Simulation summary

| crystal | space group | functional | result |
|---|---|---|---|
| K2NiCl5 | I4mm | r2SCAN+U+rVV10 | Ni quadrupolar coupling constant CQ (absolute value) 3.31 MHz; maximum nickel nuclear quadrupole resonance (NQR) frequency 1.66 MHz |
| Ca2Ir2Ge2B | C2/m | r2SCAN meta-GGA | Ge quadrupolar coupling constant CQ (absolute value) 45.9 MHz; maximum germanium nuclear quadrupole resonance (NQR) frequency 7.31 MHz; principal EFG component Vzz at the B site -2.63 ×10²¹ V/m²; EFG asymmetry parameter η at the B site 0.26; B quadrupolar coupling constant CQ (absolute value) 2.58 MHz; maximum boron nuclear quadrupole resonance (NQR) frequency 1.30 MHz |
| ScCr2Al4 | No. 139 | r2SCAN meta-GGA | Cr quadrupolar coupling constant CQ (absolute value) 10.5 MHz; maximum chromium nuclear quadrupole resonance (NQR) frequency 5.23 MHz; principal EFG component Vzz at the Al site -1.15 ×10²¹ V/m²; EFG asymmetry parameter η at the Al site 0.14; Al quadrupolar coupling constant CQ (absolute value) 4.09 MHz; maximum aluminum nuclear quadrupole resonance (NQR) frequency 1.22 MHz |
| Ba2MgScSe5 | No. 36 | r2SCAN+rVV10 | Sc quadrupolar coupling constant CQ (absolute value) 10.4 MHz; maximum scandium nuclear quadrupole resonance (NQR) frequency 2.03 MHz |
| LaTcO4Cl | No. 12 | r2SCAN meta-GGA | Tc quadrupolar coupling constant CQ (absolute value) 42.9 MHz; maximum technetium nuclear quadrupole resonance (NQR) frequency 7.03 MHz; principal EFG component Vzz at the Cl site 2.44 ×10²¹ V/m²; EFG asymmetry parameter η at the Cl site 0.11; Cl quadrupolar coupling constant CQ (absolute value) 4.82 MHz; maximum chlorine nuclear quadrupole resonance (NQR) frequency 2.41 MHz |
| Ta4Ga2N | No. 55 | r2SCAN meta-GGA | N quadrupolar coupling constant CQ (absolute value) 0.219 MHz; maximum nitrogen nuclear quadrupole resonance (NQR) frequency 0.218 MHz |
| Zr2PtIn | No. 123 | r2SCAN meta-GGA | In quadrupolar coupling constant CQ (absolute value) 265 MHz; maximum indium nuclear quadrupole resonance (NQR) frequency 44.2 MHz |
| LaCoSn5 | No. 123 | r2SCAN meta-GGA | Co quadrupolar coupling constant CQ (absolute value) 5.82 MHz; maximum cobalt nuclear quadrupole resonance (NQR) frequency 1.24 MHz |